[LAK on r2SCAN geometries] low-density amorphous InGaZnO4 (5.24 g/cm³), O atom (neighbours Zn at 1.98 Å (which has 4 O), Zn at 2.04 Å (4 O), In at 2.16 Å (4 O), In at 2.17 Å (5 O); 3.47 Å from the defect) at an O vacancy holding one H (charge -1; as H on metal; the missing O was bonded to 1 In, 1 Ga and 1 Zn; nearest metals Ga at 1.7 Å, Zn at 1.9 Å, Zn at 2.9 Å, In at 3.2 Å and In at 3.6 Å) (remark: such values missed their lab check; a learned potential made the glass; it may ionize in a larger cell; metals trap two of the electrons, and in HSE06 such forms are almost never as stable as charge +1): quadrupole coupling C_Q of ¹⁷O = 2.50 MHz, field-gradient asymmetry η = 0.66
[rev-vdW-DF2//r2SCAN+rVV10] amorphous SiO2 with 4.1 OH per 100 Å² of surface, tetrakis(dimethylamido)hafnium adsorbed on a full inhibitor layer of benzotriazole (bound by benzotriazole + OH* → C6H4N3* + H2O; 2.1 per nm²), A = 1.45 nm² per cell (remark: not checked against measurements; one patch of a glass that a learned potential made; the slab has a lower form): molecular adsorption energy (negative if bound) = -0.78 eV
[rev-vdW-DF2//r2SCAN+rVV10] amorphous Al2O3 with 7.2 OH per 100 Å² of surface, reaction MoF6 → MoF5* + F* at a full inhibitor layer of acetic acid (bound by AcOH + OH* → C2H3O2* + H2O; 5.4 per nm²), less one molecule per cell,, A = 1.11 nm² per cell (remark: not checked against measurements; one patch of a glass that a learned potential made; the reference layer relaxed to a lower form; the slab has a lower form): transition-state energy (relative to the separated reactants) = 1.27 eV, activation barrier (from the adsorbed state) = 1.63 eV, shift of the transition-state energy by the inhibitor (inhibited less uninhibited surface, each at its best site) = 2.71 eV
[PBE0-D3(BJ) on r2SCAN+rVV10 geometries] non-crystalline HfO2, one Kr atom, at the bottleneck found in one amorphous cell, encircled by 6 Hf and 6 O atoms, centered 0.51 Å from the closest unperturbed network atom, Kr and Hf making the closest contact at 2.55 Å (remark: not checked against measurements; a learned potential made the glass; bonds of the glass change; one of the path's saddles is unconfirmed, so the barrier may be too low; a lower path may be missing): barrier to permeation (highest point of the easiest path through the glass, relative to the free gas) = 6.32 eV, barrier to diffusion (highest point of the easiest path through the glass, relative to the lowest site) = 4.20 eV
[HSE06 (partly with r2SCAN force constants) + T-matrix and Boltzmann transport] diamond cubic Si (space group Fd-3m), interstitial Ag, charge +1, no free-carrier scattering, 1e20 defects/cm³ (remark: the same calculation in r2SCAN missed its lab check on dopants that give free carriers): lattice thermal conductivity at 300 K (with only the defect's force-constant change, as if it had no mass) = 126 W/(m K)
[transition-state theory on optB88-vdW//r2SCAN+rVV10] clean (110) surface of molybdenum, reaction Mo(CO)6 → Mo(CO)5* + CO* at a full inhibitor layer of 1,3-dimethylimidazol-2-ylidene (bound by IMe → C5H7N2* + ½ H2; 2.6 per nm²), less one molecule per cell,, 1.54 nm² slab cell, gas phase at 10 Pa (remark: not checked against measurements; from a constrained structure, not a true saddle; with estimated vibrations): log10 of the net rate per site in s⁻¹, ignoring competing reactions (150 °C) = 4.2, log10 of the net rate per site in s⁻¹, ignoring competing reactions (250 °C) = 4.2, log10 of the net rate per site in s⁻¹, ignoring competing reactions (350 °C) = 4.1
[r2SCAN+rVV10 on r2SCAN geometries] interstitial In atom in normal-density a-SiO2 generated by bond switching, energetically preferred site of each cell, arithmetic mean over cells (remark: not checked against measurements; the glass is a bond-switching model; inside a band): transition level above valence band (+3/+2) = -0.24 eV, transition level above valence band (+2/+1) = -0.06 eV
[optB88-vdW//rev-vdW-DF2] Langmuir–Hinshelwood step NH3* + O* → NH2* + OH* on the (0001) surface of Ru precovered with 7.9 O per nm², in-plane cell area 1.02 nm² (remark: not checked against measurements): reaction energy (each species adsorbed separately) = 0.71 eV
[LAK on r2SCAN geometries] a-InGaZnO (In:Ga:Zn = 1:3:6), O atom (bonded to 1 In and 3 Zn at 1.92 to 2.13 Å), quenched sample no. 4, free of defects (remark: such values missed their lab check; a learned potential made the glass): quadrupole coupling C_Q of ¹⁷O = -3.02 MHz
[ωB97X-D3(BJ)] product complex (PC) of Si(OCH3)3(CH2CH2CH3)(g) + Si(O)(OSiH3)3(g) → Si(OCH3)3(CHCH2CH3)(g) + Si(OH)(OSiH3)3(g), doublet; second reactant: a molecular model of a non-bridging oxygen, which is an Si-O radical; surface modeled: silica: entropy at 298 K and 1 bar relative to the separated reactants = -218.2 J/(mol K), total Hirshfeld charge on the first reactant's atoms = 0.31 e, net spin population on the first reactant's atoms = 0.97
[PBE0-D3(BJ)] gas-phase reaction SiMe(NMe2)3 + HF → SiMeF(NMe2)2 + HNMe2 (remark: not checked against measurements): reaction enthalpy at 298 K = -88.8 kJ/mol, reaction entropy at 298 K and 1 bar = 37 J/(mol K)
[r2SCAN meta-GGA] zincblende Si0.5Ge0.5, interstitial tungsten (W_i), ordered phase of the alloy, minimum-energy defect configuration at each q (remark: not checked against measurements): isotropic principal value of the elastic dipole (positive if it expands the crystal) (charge 0) = 2.7 eV
[B3LYP-D4/C-PCM with no outer waters] [Mn(C3H2O4)(H2O)4] in water, octahedral, sextet, ligand bound by 2 carboxyl O; ligand, in any protonation state: malonate: highest harmonic wavenumber = 3835 cm-1
[optB88-vdW//rev-vdW-DF2] an adlayer of CoCp on Si-terminated CoSi2(111), 1.49 nm² cell (remark: not checked against measurements): mean formation energy per adsorbate (0.7 per nm², against Co(s), CH4(g) and H2(g)) = 4.15 eV, mean formation energy per adsorbate (1.3 per nm², against Co(s), CH4(g) and H2(g)) = 4.22 eV, mean formation energy per adsorbate (2.0 per nm², against Co(s), CH4(g) and H2(g)) = 4.30 eV, mean formation energy per adsorbate (2.7 per nm², against Co(s), CH4(g) and H2(g)) = 4.36 eV, mean formation energy per adsorbate (3.4 per nm², against Co(s), CH4(g) and H2(g)) = 4.90 eV, mean formation energy per adsorbate (4.0 per nm², against Co(s), CH4(g) and H2(g)) = 5.23 eV
[optB88-vdW//rev-vdW-DF2] H2 on Al/Ni-terminated NiAl(110) in the presence of preadsorbed Al(CH3) (7.5 × 10¹⁴ cm⁻²), in-plane cell area 0.94 nm² (remark: the same calculation in rev-vdW-DF2 missed its lab check on clean surfaces): adsorption energy (negative if bound) = -0.08 eV, change in adsorption energy from the clean surface (positive if weaker) = -0.02 eV